First-principles data

1. As2SeSBr2 (Pm): HSE06+D3 energy of mixing from AsSBr and AsSeBr in the P21/m structure 3.031 meV/atom